Q: What does SevenNet-l3i5 (machine-learned potential) give for Au2In2BiSb (R3m, rhombohedral)?
A: The E_form is -0.1 eV atom⁻¹.

Q: What does HSE give for LaMgZn2 (Amm2)?
A: The E_form is -0.2 eV atom⁻¹.

Task: estimate the HSE result for Mo2CuAl5 (P4/mmm) (remark: doubtful: it includes the strain energy of another functional's geometry).
Answer: E_form -0.3 eV atom⁻¹

Task: estimate the r2SCAN+rVV10 result for TiAg2 (P4/nmm, tetragonal).
Answer: E_form 0.0 eV atom⁻¹

Q: What does BEEF-vdW give for Cu2TeI6 (R-3)?
A: The E_form is -0.3 eV atom⁻¹.

Q: What does MACE-MPA-0 (machine-learned potential) give for Ca2Pd3Ag (R-3m, rhombohedral)?
A: The E_form is -0.6 eV atom⁻¹.

Task: estimate the SOGGA result for CuZn2Ga (P6_3/mmc, hexagonal).
Answer: E_form 0.0 eV atom⁻¹

Task: estimate the GGA-PBEsol result for LaO2 (I4/mmm, tetragonal).
Answer: E_form -2.5 eV atom⁻¹